Relaxed structures from a DFT study of Re on Si's site at the Frank partial of interstitial type in Si (Fd-3m)

They can include metastable forms and reference structures, such as a clean host or a free molecule. Learned potentials proposed many of the starting structures, and made any amorphous part.

The defect in the dipole's cell (ReSi623, charge +1), relaxed in r2SCAN:
624
Lattice="20.0514 -20.3168 -0.0005 20.2121 20.3168 -0.0013 0 0 15.3992" pbc="T T T"
Si 25.358 -12.395 0.016
Si 25.373 -10.051 0.05
Si 18.654 -9.754 0.017
Si 14.127 -9.152 0.006
Si 20.904 -9.006 0.034
Si 14.142 -6.763 0.042
Si 25.571 6.789 0.034
Si 18.801 9.018 0.034
Si 25.586 9.184 -0.001
Si 21.049 9.769 0.014
Si 14.334 12.394 0.019
Si 27.659 -9.528 0.089
Si 27.651 -7.144 0.101
Si 20.934 -6.654 0.068
Si 29.913 -6.568 0.103
Si 23.217 -5.968 0.083
Si 16.378 -5.893 0.063
Si 29.931 -4.165 0.141
Si 23.267 -3.59 0.111
Si 16.393 -3.514 0.11
Si 25.564 -2.898 0.13
Si 11.804 -2.81 0.118
Si 18.674 -2.736 0.115
Si 21.055 2.749 0.11
Si 27.981 2.823 0.078
Si 23.334 3.527 0.097
Si 16.458 3.601 0.128
Si 23.339 5.909 0.054
Si 16.5 5.977 0.09
Si 9.777 6.557 0.124
Si 18.779 6.667 0.069
Si 12.042 7.137 0.11
Si 12.039 9.519 0.091
Si 14.323 10.05 0.052
Si 25.812 -0.474 0.171
Si 18.733 -0.365 0.177
Si 21.017 0.377 0.167
Si 14.17 2.892 0.159
Si 9.758 4.16 0.172
Si 14.182 0.472 0.272
Si 11.918 -0.295 0.424
Re 28.164 0.365 0.369
Si 8.292 -1.337 1.475
Si 6.003 -1.135 1.603
Si 31.377 1.39 1.628
Si 33.682 -1.112 1.683
Si 5.944 1.126 1.661
Si 33.682 1.154 1.652
Si 3.833 1.956 1.748
Si 22.073 18.349 1.741
Si 19.732 -19.147 1.766
Si 17.554 -15.992 1.848
Si 6.385 -4.764 1.843
Si 8.503 -3.632 1.841
Si 35.805 -1.94 1.758
Si 37.794 1.984 1.754
Si 22.126 16.007 1.839
Si 19.923 19.159 1.763
Si 24.114 -16.062 1.874
Si 19.751 -15.201 1.863
Si 26.442 -13.254 1.941
Si 13.089 -13.192 1.88
Si 19.754 -12.87 1.902
Si 15.272 -12.221 1.897
Si 21.99 -12.143 1.92
Si 15.281 -9.864 1.929
Si 10.814 -9.565 1.896
Si 17.51 -9.011 1.946
Si 10.86 -7.187 1.89
Si 33.326 -4.741 1.907
Si 35.617 -4.244 1.877
Si 31.188 3.69 1.877
Si 6.36 4.737 1.899
Si 33.317 4.799 1.858
Si 28.851 7.227 1.89
Si 22.199 9.029 1.94
Si 28.892 9.605 1.894
Si 24.426 9.89 1.921
Si 17.704 12.152 1.919
Si 24.432 12.248 1.887
Si 19.938 12.882 1.898
Si 26.614 13.227 1.867
Si 13.251 13.251 1.943
Si 19.932 15.214 1.859
Si 28.741 -10.444 2.02
Si 22.014 -9.807 1.957
Si 24.29 -9.182 1.977
Si 30.999 -7.495 2.021
Si 24.315 -6.818 2.007
Si 17.53 -6.649 1.983
Si 26.596 -6.205 2.031
Si 12.983 -6.027 1.97
Si 19.795 -5.875 1.996
Si 12.973 -3.591 2.033
Si 19.835 -3.51 2.031
Si 22.13 -2.782 2.039
Si 15.236 -2.734 2.042
Si 24.51 2.746 2.016
Si 19.897 3.527 2.031
Si 26.762 3.601 2.001
Si 19.924 5.891 1.995
Si 26.741 6.052 1.954
Si 13.11 6.203 2.038
Si 22.187 6.666 1.975
Si 15.39 6.822 2.012
Si 8.695 7.492 2.034
Si 15.411 9.186 1.979
Si 17.686 9.816 1.956
Si 10.955 10.44 2.017
Si 26.639 -3.795 2.056
Si 28.916 -3.167 2.104
Si 22.222 -0.407 2.061
Si 24.543 0.35 2.074
Si 17.588 0.421 2.107
Si 17.607 2.797 2.053
Si 10.792 3.153 2.131
Si 13.072 3.796 2.074
Si 15.316 -0.34 2.167
Si 28.922 -0.704 2.42
Si 10.873 0.716 2.425
Si 8.818 -0.067 3.338
Si 30.914 0.034 3.468
Si 5.024 -1.925 3.55
Si 7.141 1.595 3.583
Si 34.65 1.946 3.597
Si 20.744 -18.342 3.696
Si 32.592 -1.6 3.657
Si 2.866 -1.159 3.657
Si 36.82 -1.144 3.682
Si 2.831 1.154 3.674
Si 36.806 1.169 3.674
Si 18.91 18.354 3.692
Si 20.825 -16 3.784
Si 23.044 -15.263 3.801
Si 16.469 -15.222 3.782
Si 16.435 -12.9 3.818
Si 23.078 -12.95 3.842
Si 18.648 -12.094 3.831
Si 11.961 -10.222 3.822
Si 9.71 -6.534 3.805
Si 5.179 -4.214 3.759
Si 9.728 -4.144 3.789
Si 32.26 -3.882 3.834
Si 7.442 3.879 3.821
Si 29.964 4.194 3.815
Si 34.513 4.237 3.777
Si 29.99 6.58 3.815
Si 32.128 7.731 3.808
Si 25.587 9.182 3.846
Si 27.743 10.257 3.819
Si 21.051 12.11 3.825
Si 27.786 12.622 3.797
Si 23.262 12.921 3.807
Si 16.613 12.956 3.841
Si 23.223 15.243 3.769
Si 16.641 15.271 3.803
Si 18.856 16.01 3.781
Si 25.358 -12.394 3.866
Si 25.375 -10.05 3.9
Si 18.654 -9.754 3.868
Si 27.66 -9.524 3.941
Si 14.123 -9.158 3.857
Si 20.903 -9.006 3.884
Si 14.141 -6.766 3.891
Si 20.931 -6.655 3.919
Si 23.21 -5.967 3.934
Si 16.378 -5.894 3.911
Si 23.34 3.524 3.937
Si 23.342 5.907 3.899
Si 16.5 5.976 3.939
Si 18.779 6.667 3.916
Si 25.574 6.785 3.878
Si 18.801 9.018 3.882
Si 12.039 9.52 3.939
Si 21.049 9.769 3.861
Si 14.323 10.05 3.902
Si 14.336 12.393 3.869
Si 27.659 -7.141 3.953
Si 29.922 -6.563 3.962
Si 29.947 -4.164 4.006
Si 23.262 -3.589 3.966
Si 16.395 -3.514 3.957
Si 25.549 -2.878 3.986
Si 11.803 -2.811 3.967
Si 18.677 -2.735 3.959
Si 18.751 -0.364 4.009
Si 21.047 0.377 3.989
Si 21.059 2.749 3.953
Si 27.903 2.846 3.96
Si 14.17 2.892 4.006
Si 16.458 3.601 3.975
Si 9.756 4.16 4.022
Si 9.777 6.556 3.974
Si 12.042 7.137 3.958
Si 25.565 -0.453 4.081
Si 14.18 0.471 4.118
Si 27.815 0.339 4.241
Si 11.917 -0.296 4.272
Si 8.286 -1.337 5.326
Si 31.415 1.356 5.403
Si 5.997 -1.135 5.456
Si 5.937 1.126 5.515
Si 33.695 1.149 5.511
Si 19.734 -19.148 5.619
Si 35.867 -1.953 5.63
Si 33.769 -1.112 5.58
Si 3.824 1.954 5.604
Si 37.799 1.982 5.614
Si 22.073 18.349 5.592
Si 19.923 19.157 5.616
Si 24.111 -16.064 5.725
Si 17.558 -15.994 5.702
Si 19.753 -15.202 5.714
Si 13.086 -13.2 5.729
Si 15.268 -12.226 5.747
Si 10.813 -9.567 5.746
Si 10.86 -7.188 5.739
Si 6.383 -4.763 5.694
Si 35.63 -4.252 5.73
Si 8.502 -3.631 5.691
Si 31.194 3.658 5.706
Si 6.357 4.736 5.748
Si 33.309 4.79 5.709
Si 28.839 7.227 5.747
Si 28.889 9.604 5.745
Si 24.431 12.249 5.735
Si 19.939 12.881 5.747
Si 26.613 13.228 5.718
Si 19.934 15.213 5.709
Si 22.127 16.007 5.689
Si 26.44 -13.255 5.791
Si 19.755 -12.871 5.753
Si 21.989 -12.144 5.77
Si 15.278 -9.869 5.779
Si 22.013 -9.809 5.806
Si 24.288 -9.183 5.826
Si 17.506 -9.014 5.796
Si 17.525 -6.653 5.833
Si 12.983 -6.028 5.82
Si 19.787 -5.88 5.846
Si 33.337 -4.743 5.756
Si 19.923 5.891 5.842
Si 26.723 6.057 5.815
Si 22.185 6.667 5.82
Si 22.198 9.03 5.788
Si 15.413 9.184 5.828
Si 17.687 9.815 5.805
Si 24.425 9.891 5.767
Si 17.706 12.151 5.768
Si 13.256 13.249 5.796
Si 28.741 -10.446 5.869
Si 31.004 -7.5 5.874
Si 24.312 -6.82 5.856
Si 26.592 -6.202 5.877
Si 26.632 -3.793 5.903
Si 12.973 -3.592 5.881
Si 19.823 -3.516 5.882
Si 22.111 -2.786 5.891
Si 15.236 -2.735 5.889
Si 22.146 -0.41 5.94
Si 17.591 0.421 5.943
Si 17.605 2.797 5.899
Si 24.478 2.751 5.879
Si 19.894 3.526 5.874
Si 26.732 3.62 5.871
Si 13.074 3.795 5.923
Si 13.111 6.202 5.886
Si 15.392 6.821 5.861
Si 8.694 7.49 5.884
Si 10.956 10.437 5.867
Si 28.908 -3.148 5.956
Si 15.319 -0.34 6.009
Si 24.413 0.354 5.977
Si 10.793 3.152 5.98
Si 28.837 -0.707 6.244
Si 10.877 0.715 6.274
Si 8.821 -0.067 7.186
Si 30.857 0.068 7.245
Si 5.016 -1.924 7.404
Si 7.144 1.595 7.43
Si 32.535 -1.591 7.477
Si 2.856 -1.16 7.514
Si 2.82 1.153 7.531
Si 36.802 1.169 7.536
Si 34.651 1.943 7.458
Si 20.729 -18.345 7.559
Si 20.822 -16.003 7.637
Si 16.465 -15.224 7.633
Si 5.177 -4.213 7.61
Si 9.729 -4.144 7.638
Si 36.848 -1.143 7.555
Si 29.967 4.173 7.646
Si 34.51 4.235 7.625
Si 27.786 12.622 7.648
Si 23.222 15.243 7.621
Si 18.861 16.009 7.633
Si 18.929 18.352 7.557
Si 23.041 -15.266 7.653
Si 23.075 -12.952 7.692
Si 16.433 -12.903 7.668
Si 25.356 -12.397 7.716
Si 18.645 -12.097 7.681
Si 11.959 -10.226 7.671
Si 25.372 -10.054 7.748
Si 18.651 -9.757 7.717
Si 14.12 -9.161 7.706
Si 20.9 -9.01 7.733
Si 14.138 -6.769 7.741
Si 9.71 -6.535 7.654
Si 32.252 -3.881 7.673
Si 7.442 3.879 7.669
Si 29.991 6.565 7.657
Si 25.56 6.8 7.73
Si 32.125 7.726 7.654
Si 18.801 9.017 7.733
Si 25.58 9.19 7.698
Si 21.049 9.768 7.712
Si 27.741 10.259 7.669
Si 21.05 12.11 7.677
Si 14.341 12.389 7.719
Si 23.262 12.92 7.658
Si 16.618 12.952 7.693
Si 16.647 15.266 7.656
Si 27.657 -9.527 7.789
Si 27.655 -7.145 7.797
Si 20.925 -6.659 7.768
Si 29.918 -6.566 7.809
Si 23.204 -5.973 7.782
Si 16.373 -5.897 7.761
Si 29.939 -4.168 7.842
Si 23.246 -3.597 7.814
Si 16.388 -3.517 7.808
Si 25.531 -2.889 7.833
Si 11.805 -2.811 7.816
Si 18.666 -2.738 7.81
Si 21.038 2.751 7.807
Si 27.897 2.834 7.804
Si 23.313 3.535 7.792
Si 16.461 3.6 7.826
Si 23.33 5.916 7.753
Si 16.501 5.976 7.789
Si 9.778 6.555 7.823
Si 18.781 6.665 7.767
Si 12.043 7.134 7.808
Si 12.041 9.515 7.788
Si 14.325 10.047 7.752
Si 25.523 -0.466 7.934
Si 18.713 -0.366 7.867
Si 20.983 0.379 7.851
Si 14.172 2.891 7.856
Si 9.757 4.158 7.871
Si 14.187 0.471 7.966
Si 11.922 -0.296 8.12
Si 27.778 0.312 8.08
Si 8.29 -1.337 9.173
Si 31.36 1.345 9.238
Si 6.001 -1.135 9.303
Si 33.648 1.144 9.349
Si 33.72 -1.117 9.413
Si 5.943 1.126 9.362
Si 19.714 -19.149 9.488
Si 6.384 -4.762 9.543
Si 8.504 -3.631 9.54
Si 35.83 -1.948 9.472
Si 3.831 1.954 9.451
Si 37.771 1.977 9.486
Si 31.187 3.651 9.547
Si 22.126 16.007 9.543
Si 22.066 18.349 9.455
Si 19.915 19.157 9.488
Si 24.113 -16.064 9.574
Si 17.55 -15.998 9.555
Si 19.747 -15.205 9.567
Si 26.44 -13.256 9.64
Si 13.082 -13.204 9.576
Si 19.75 -12.874 9.603
Si 15.264 -12.228 9.594
Si 21.986 -12.148 9.62
Si 15.275 -9.871 9.628
Si 10.812 -9.569 9.595
Si 17.503 -9.017 9.645
Si 10.859 -7.189 9.589
Si 33.334 -4.744 9.596
Si 35.625 -4.251 9.576
Si 6.359 4.736 9.598
Si 33.304 4.786 9.555
Si 28.842 7.218 9.59
Si 22.197 9.03 9.642
Si 28.89 9.598 9.592
Si 24.423 9.893 9.621
Si 17.705 12.151 9.622
Si 24.431 12.25 9.588
Si 19.939 12.881 9.6
Si 13.254 13.248 9.641
Si 26.613 13.229 9.567
Si 19.933 15.213 9.564
Si 28.741 -10.449 9.716
Si 22.009 -9.813 9.655
Si 24.284 -9.189 9.674
Si 31.005 -7.51 9.713
Si 24.305 -6.826 9.703
Si 17.521 -6.656 9.682
Si 26.585 -6.214 9.723
Si 12.982 -6.028 9.67
Si 19.783 -5.883 9.695
Si 26.616 -3.808 9.745
Si 12.973 -3.592 9.732
Si 19.814 -3.52 9.732
Si 22.099 -2.79 9.74
Si 15.235 -2.735 9.742
Si 24.46 2.754 9.723
Si 19.892 3.528 9.735
Si 26.712 3.629 9.702
Si 19.921 5.892 9.697
Si 26.717 6.063 9.656
Si 13.112 6.202 9.736
Si 22.183 6.667 9.679
Si 15.392 6.821 9.712
Si 8.694 7.488 9.732
Si 15.413 9.185 9.68
Si 17.687 9.815 9.657
Si 10.957 10.43 9.714
Si 28.891 -3.168 9.791
Si 22.105 -0.413 9.783
Si 17.583 0.421 9.809
Si 24.354 0.358 9.804
Si 17.604 2.797 9.755
Si 10.794 3.152 9.83
Si 13.075 3.795 9.773
Si 15.314 -0.34 9.867
Si 28.81 -0.728 10.067
Si 10.879 0.715 10.123
Si 8.823 -0.068 11.035
Si 30.811 0.049 11.096
Si 5.027 -1.926 11.253
Si 32.505 -1.595 11.325
Si 7.147 1.595 11.28
Si 34.562 1.925 11.329
Si 20.745 -18.343 11.403
Si 2.871 -1.159 11.362
Si 36.783 -1.147 11.42
Si 2.832 1.153 11.378
Si 36.738 1.166 11.4
Si 18.883 18.355 11.416
Si 20.825 -16.001 11.486
Si 23.044 -15.265 11.503
Si 16.455 -15.231 11.484
Si 23.076 -12.951 11.541
Si 16.426 -12.908 11.516
Si 18.64 -12.101 11.531
Si 11.959 -10.226 11.521
Si 9.71 -6.534 11.503
Si 5.18 -4.214 11.46
Si 9.729 -4.144 11.488
Si 32.25 -3.889 11.515
Si 7.444 3.879 11.519
Si 29.964 4.168 11.487
Si 34.495 4.223 11.475
Si 29.992 6.563 11.506
Si 32.124 7.726 11.501
Si 25.584 9.188 11.549
Si 27.743 10.257 11.516
Si 21.051 12.11 11.527
Si 27.787 12.622 11.496
Si 23.263 12.921 11.51
Si 16.612 12.957 11.545
Si 23.224 15.242 11.471
Si 16.637 15.271 11.508
Si 18.852 16.011 11.485
Si 25.356 -12.398 11.565
Si 25.372 -10.055 11.597
Si 18.648 -9.76 11.567
Si 27.657 -9.534 11.637
Si 14.12 -9.16 11.555
Si 20.897 -9.013 11.583
Si 27.654 -7.154 11.641
Si 14.139 -6.768 11.592
Si 20.921 -6.663 11.617
Si 29.919 -6.589 11.649
Si 23.199 -5.978 11.63
Si 16.374 -5.896 11.612
Si 27.872 2.857 11.632
Si 23.336 5.911 11.608
Si 16.5 5.976 11.641
Si 18.778 6.667 11.62
Si 25.566 6.794 11.582
Si 18.801 9.018 11.585
Si 12.04 9.516 11.639
Si 21.048 9.769 11.564
Si 14.323 10.051 11.603
Si 14.334 12.395 11.571
Si 29.941 -4.199 11.659
Si 23.237 -3.604 11.662
Si 16.389 -3.516 11.66
Si 25.52 -2.9 11.672
Si 11.804 -2.81 11.667
Si 18.669 -2.737 11.664
Si 25.442 -0.48 11.748
Si 18.726 -0.365 11.729
Si 21.007 0.377 11.723
Si 21.049 2.749 11.664
Si 14.17 2.892 11.708
Si 23.329 3.528 11.657
Si 16.458 3.601 11.678
Si 9.758 4.159 11.721
Si 9.778 6.556 11.673
Si 12.043 7.135 11.658
Si 27.653 0.347 11.8
Si 14.182 0.472 11.821
Si 11.919 -0.295 11.973
Si 8.294 -1.337 13.024
Si 6.006 -1.135 13.154
Si 5.947 1.126 13.212
Si 33.553 1.132 13.238
Si 31.225 1.271 13.165
Si 19.724 -19.149 13.321
Si 35.751 -1.937 13.345
Si 33.61 -1.125 13.313
Si 3.836 1.955 13.3
Si 37.784 1.98 13.309
Si 22.072 18.348 13.294
Si 19.922 19.158 13.32
Si 24.114 -16.062 13.424
Si 17.553 -15.995 13.4
Si 19.751 -15.202 13.414
Si 13.076 -13.211 13.423
Si 15.261 -12.232 13.443
Si 10.814 -9.565 13.444
Si 10.859 -7.187 13.438
Si 6.386 -4.764 13.393
Si 35.613 -4.246 13.429
Si 8.505 -3.632 13.391
Si 31.158 3.612 13.399
Si 6.36 4.737 13.448
Si 33.286 4.773 13.402
Si 28.851 7.225 13.441
Si 28.892 9.604 13.44
Si 24.432 12.248 13.438
Si 19.937 12.882 13.449
Si 26.615 13.227 13.417
Si 19.931 15.213 13.411
Si 22.125 16.007 13.391
Si 26.441 -13.255 13.49
Si 19.752 -12.871 13.451
Si 21.989 -12.144 13.469
Si 15.275 -9.872 13.477
Si 22.012 -9.808 13.505
Si 24.291 -9.185 13.524
Si 17.504 -9.017 13.495
Si 17.524 -6.654 13.533
Si 12.983 -6.027 13.52
Si 19.788 -5.881 13.547
Si 33.321 -4.735 13.455
Si 19.922 5.891 13.547
Si 26.732 6.064 13.51
Si 22.184 6.668 13.528
Si 22.198 9.03 13.491
Si 15.411 9.185 13.529
Si 17.686 9.816 13.507
Si 24.425 9.89 13.472
Si 17.704 12.152 13.471
Si 13.247 13.254 13.495
Si 28.74 -10.448 13.568
Si 30.998 -7.505 13.57
Si 24.311 -6.818 13.552
Si 26.598 -6.218 13.569
Si 26.622 -3.803 13.59
Si 12.973 -3.591 13.582
Si 19.822 -3.517 13.584
Si 28.926 -3.192 13.599
Si 22.112 -2.788 13.596
Si 15.235 -2.734 13.592
Si 24.496 2.735 13.586
Si 17.604 2.797 13.605
Si 19.894 3.527 13.585
Si 26.747 3.622 13.572
Si 13.074 3.796 13.624
Si 13.111 6.203 13.587
Si 15.391 6.822 13.562
Si 8.694 7.49 13.583
Si 10.955 10.433 13.567
Si 22.161 -0.412 13.655
Si 15.315 -0.34 13.718
Si 24.447 0.332 13.714
Si 17.585 0.422 13.661
Si 10.793 3.153 13.681
Si 28.522 -0.753 13.775
Si 10.878 0.716 13.974
Si 8.824 -0.068 14.887
Si 5.025 -1.926 15.1
Si 30.586 0.136 15.143
Si 7.149 1.595 15.13
Si 34.613 1.945 15.132
Si 20.744 -18.342 15.244
Si 32.348 -1.556 15.226
Si 2.868 -1.159 15.207
Si 36.814 -1.144 15.237
Si 2.832 1.154 15.223
Si 36.779 1.169 15.225
Si 18.906 18.352 15.246
Si 20.826 -16 15.334
Si 16.459 -15.223 15.328
Si 5.179 -4.215 15.308
Si 9.73 -4.144 15.339
Si 29.999 4.231 15.35
Si 34.499 4.236 15.315
Si 27.788 12.621 15.346
Si 23.224 15.242 15.32
Si 18.853 16.009 15.331
Si 23.045 -15.263 15.351
Si 16.43 -12.901 15.365
Si 23.077 -12.95 15.391
Si 18.645 -12.095 15.38
Si 11.968 -10.211 15.371
Si 9.711 -6.534 15.354
Si 32.245 -3.872 15.383
Si 7.444 3.88 15.37
Si 30.021 6.6 15.357
Si 32.144 7.749 15.353
Si 27.745 10.256 15.367
Si 21.051 12.11 15.376
Si 23.263 12.92 15.358
Si 16.611 12.958 15.392
Si 16.636 15.273 15.354
